DFT results

Calculations on PbHf(BO<sub>3</sub>)<sub>2</sub> (R-3) with a fit to the RPA's screening (on r2SCAN's bands) yield an inverse screening radius of 1.38 Å⁻¹.